Calculated properties

DFT (PBEsol) run on Hf0.5Zr0.5O2, polar orthorhombic phase (Pca21), (001)-oriented film at -2% epitaxial strain, biaxial, one Hf16Zr16O64 special quasirandom structure, uniform switching through the Pbcm phase, oxygen ions passing through the cation planes (remark: the same calculation in r2SCAN+rVV10 missed its lab check; real films switch at far lower fields) finished: homogeneous-switching coercive field from the path's steepest slope, forward = 16.5 MV/cm, intrinsic coercive field from the maximum slope of the switching path, backward = 16.5 MV/cm
harmonic transition-state theory on RPBE//rev-vdW-DF2 run on reaction N2H4* + Cl* → NH2NH* + HCl* on the Mo(321) surface (remark: only an estimate, as no saddle converged) finished: log10 of the site-normalized forward rate constant in s⁻¹ at unit coverages, 200 °C = -4.5, log10 of the site-normalized forward rate constant in s⁻¹ at unit coverages, 300 °C = -1.3, log10 of the site-normalized forward rate constant in s⁻¹ at unit coverages, 400 °C = 0.9, log10 of the reverse rate constant in s⁻¹ at 300 °C, per site at unit coverages = 12.6
transition-state theory on optB88-vdW//r²SCAN+rVV10 run on bare Ru(0001) surface, reaction Hf(NMe2)4 → C8H23HfN4* + H* (by C-H scission; Hf(NMe2)4 = tetrakis(dimethylamido)hafnium) at a full inhibitor layer of CF3COOH (bound by CF3COOH → C2O2F3* + ½ H2; 6.3 per nm²), less one molecule per cell,, 1.57 nm² supercell, gas pressure 10 Pa (remark: not checked against measurements; assumes that the H is carried off; the adsorbed precursor is ionized, so this holds only at about one per cell; with estimated vibrations) finished: common logarithm of the net per-site reaction rate in s⁻¹ at 150 °C, competition from other reactions ignored = -6.8, common logarithm of the net per-site reaction rate in s⁻¹ at 250 °C, competition from other reactions ignored = -6.8, common logarithm of the net per-site reaction rate in s⁻¹ at 350 °C, competition from other reactions ignored = -6.8
ωB97X-D3(BJ) run on gaseous CF3COOH⁻, doublet, anion of: trifluoroacetic acid (remark: the ion is at best metastable) finished: minimum C-F bond length = 1.362 Å, max. C-F bond distance = 1.388 Å, C–C interatomic distance = 1.502 Å, minimum C-O bond length = 1.271 Å, max. C-O bond distance = 1.437 Å, oxygen–hydrogen bond length = 0.965 Å
r²SCAN+rVV10 run on a free-standing (101) film of 5 cation layers cut from tetragonal (P42/nmc) Hf0.5Zr0.5O2, indexed on a 3.6 × 3.6 × 5.2 Å cell, Hf and Zr in alternate planes, with 2 H2O taken up on each face per 45 Å² cell (remark: not checked against measurements; it may have no barrier to the lower form; sensitive to the arrangement of H; only metastable) finished: absolute electrostatic potential energy difference between the vacuum regions on either side of the slab = 0.42 eV, ionization energy shift with respect to the bare film (referenced to the bulk band edge, average of both faces) = -0.56 eV
transition-state theory on r²SCAN+rVV10 run on Si(100)-(2×1):H with one H per dimer atom, reaction Si-H* + SiH3Cl → Si-SiH2Cl* + H2, 1.18 nm² supercell, gas pressure 10 Pa (remark: this method missed its lab check on sticking probabilities; with estimated vibrations) finished: common logarithm of the net per-site reaction rate in s⁻¹ at 150 °C, competition from other reactions ignored = -19.3, common logarithm of the net per-site reaction rate in s⁻¹ at 250 °C, competition from other reactions ignored = -15.3, common logarithm of the net per-site reaction rate in s⁻¹ at 350 °C, competition from other reactions ignored = -12.6, common logarithm of the net per-site reaction rate in s⁻¹ at 450 °C, competition from other reactions ignored = -10.6
scalar-relativistic CCSD(T) run on isolated neutral N–Pd diatomic system, pair energy minus the sum of the isolated-atom energies, lowest state found (remark: not checked against measurements) finished: potential energy of interaction with the atoms 0.15 Å apart = 10556.3 eV, potential energy of interaction with the atoms 0.2 Å apart = 6191.8 eV, potential energy of interaction with the atoms 0.25 Å apart = 3872.9 eV, potential energy of interaction with the atoms 0.3 Å apart = 2526.3 eV, potential energy of interaction with the atoms 0.35 Å apart = 1719.0 eV, potential energy of interaction with the atoms 0.4 Å apart = 1217.1 eV
HSE06 on r²SCAN geometries run on amorphous multicomponent oxide with In, Ga and Zn cations in a mole ratio of 1:3:2, Zn atom (bonded to 4 O; 2.80 Å from the defect) at an O vacancy holding two H (charge +2; as one H on metal and a hydroxyl; the missing O was bonded to 2 Ga and 1 Zn; nearest metals Ga at 1.7 Å, Zn at 1.9 Å, Ga at 2.5 Å, Ga at 3.1 Å and In at 3.5 Å) (remark: such values missed their lab check; a learned potential made the glass) finished: nuclear quadrupole coupling constant C_Q of ⁶⁷Zn = -20.1 MHz
HISS + transition-state theory with a kT/h prefactor run on a Ga dangling bond (backed by three N) near the interface of Si3N4 on the polar faces of GaN, 0.6 Å into the GaN from interface 1, the Ga face, (0001), of GaN against Si3N4, total charge 0, reaction: Ga-H + HF → Ga-F + H2 (remark: one path at one site in one model; not checked against measurements) finished: zero-point-corrected log10 of the reverse reaction rate in s⁻¹ at 125 °C = 0.9, zero-point-corrected log10 of the reverse reaction rate in s⁻¹ at 400 °C = 6.0
B2GP-PLYP-D3(BJ)//ωB97X-D3(BJ) run on cleavage of the IrClBr–Cl bond in gas-phase IrCl2Br (remark: not checked against measurements) finished: BDE at 0 K = 2.59 eV
PBE0-D3(BJ)//ωB97X-D3(BJ) run on C2H5⁺ formation from gas-phase C2H6 (e⁻ + C2H6 → C2H5⁺ + H + 2e⁻), parent molecule: ethane finished: thermochemical threshold E_th(0 K) = 12.29 eV
RPBE//rev-vdW-DF2 run on Al(CH2CHCH2)Cl* → AlCl* + CH2CHCH2* on Al/Co-terminated CoAl(110) finished: activation barrier relative to the adsorbed reactant = 0.19 eV
r²SCAN with half a core hole run on amorphous multicomponent oxide with In, Ga and Zn cations in a mole ratio of 3:1:2, O atom (neighbours Zn at 1.89 Å (which has 4 O), Zn at 1.99 Å (5 O), In at 2.15 Å (5 O), In at 2.39 Å (4 O); 3.57 Å from the defect) at an O vacancy (charge 0; the missing O was bonded to 2 In and 1 Ga; nearest metals In at 1.7 Å, In at 1.9 Å, Ga at 2.3 Å, In at 3.3 Å and In at 3.7 Å), broadened by 1 eV, energy scale aligned to the experimental peak of ZnO (remark: such values missed their lab check; a learned potential made the glass; it may ionize in a larger cell) finished: O K-edge onset energy (σ = 0.25 Mb) = 531.38 eV, spectral centroid E_c of the oxygen K-edge absorption in the range 528 to 548 eV = 538.62 eV, 1st peak energy in O K-XANES (of 4 peaks) = 533.8 eV, O K-edge absorption peak energy (2nd of 4 peaks) = 538.1 eV, O K-edge absorption peak energy (3rd of 4 peaks) = 540.4 eV, photon energy of the 4th of 4 absorption maxima at the oxygen K edge = 547.2 eV
r²SCAN+rVV10 run on substrate-free film of 9 cation planes cut parallel to (210) from a halite-type MgO crystal (Fm-3m), no adsorbates (remark: this method missed its lab check) finished: relative change in interlayer spacing from the bulk value for cation layers 1 and 2 (layer 1 at the surface, mean of the two faces) = 1.7 %, relative change in interlayer spacing from the bulk value for cation layers 2 and 3 (layer 1 at the surface, mean of the two faces) = -22.0 %, relative change in interlayer spacing from the bulk value for cation layers 3 and 4 (layer 1 at the surface, mean of the two faces) = 16.6 %, relative change in interlayer spacing from the bulk value for cation layers 4 and 5 (layer 1 at the surface, mean of the two faces) = -3.7 %
scalar-relativistic r²SCAN run on an isolated pair of neutral Cd and Re atoms, lowest electronic state found, spin-unrestricted (remark: spin-contaminated, so the true ground state's may differ) finished: twice the total spin projection (2S_z) at 0.4 Å = 3, twice the total spin projection (2S_z) at 0.6 Å = 1
ωB97X-D3(BJ) run on gaseous SiMe2(OMe)⁺, singlet, cation of: methoxodimethylsilicon finished: zero-point energy E_ZP = 3.183 eV